First-principles data

triclinic Sc6Si2Te3Se (space group P-1), neutral Se-on-Te antisite (site 1 of 2), 36-atom cell
functional: WC
DOS near E_F (about ±0.4 eV): 0.385 states/eV per atom